{"compound": "AlZrMg14", "space_group": "Amm2", "method": "r²SCAN", "DOS near E_F (about ±0.4 eV) [states/eV per atom]": 0.441}
{"compound": "Hf5TiCuTe2", "space_group": "Amm2", "method": "r²SCAN", "DOS near E_F (about ±0.4 eV) [states/eV per atom]": 0.561, "enthalpy of mixing ΔH_mix from the P-62m end members Hf6CuTe2 and Ti6CuTe2 [meV/atom]": 21.36}
{"compound": "Ba2SnGe", "space_group": "Amm2", "method": "MACE-MPA-0 (machine-learned potential)", "E_form [eV/atom]": -0.64}
{"compound": "lanthanum monosilicide (LaSi)", "space_group": "Cmcm", "method": "rMS-RPBEl", "DOS near E_F (about ±0.4 eV) [states/eV per atom]": 0.663}
{"compound": "In3P2As", "space_group": "Pmn21", "system": "(100) surface, 10.5 Å film", "method": "LDA", "calculated min. direct gap [eV]": 0.874}
{"compound": "Pt5PdCu6", "space_group": "P2/m", "system": "Ag substituting for Pt (next to 8 Cu and 4 Pt), 1 in 10", "method": "LDA", "DOS near E_F (about ±0.4 eV) [states/eV per atom]": 0.915}
{"compound": "Sc2AsSe", "space_group": "R-3m", "method": "LDA", "DOS near E_F (about ±0.2 eV) [states/eV per atom]": 0.438, "Fermi velocity averaged over the Fermi surface [10⁵ m/s]": 5.354}
{"compound": "Cu2Ag", "system": "(11-20) film, ~8 Å thick ({211} of the parent cubic lattice), outermost Ag replaced by Rh", "method": "HISS", "calculated VBM–CBM gap [eV]": 0.00}
{"compound": "Al9Sc2Mg", "space_group": "P4/mmm", "system": "neutral Mg_Sc defect, periodic cell with 48 atoms", "method": "vdW-DF-cx", "DOS near E_F (about ±0.4 eV) [states/eV per atom]": 0.375}
{"compound": "Bi2Hg", "space_group": "P-3m1", "system": "(11-20) surface, film 9.0 angstroms in thickness", "method": "LDA", "calculated VBM–CBM gap [eV]": 0.57}
{"compound": "Cu2MgGeSe4", "space_group": "I-42m", "system": "(100) surface, film 14.3 angstroms in thickness", "method": "PBEsol", "E_vac − E_VBM [eV]": 5.73}
{"compound": "MgCa2O3", "space_group": "P-3m1", "system": "Ga_Mg defect, 1-in-4 replacement", "method": "LMBJ", "total magnetic moment per cell [μB]": 1, "largest single-site spin moment (m_max) [μB]": 0.469}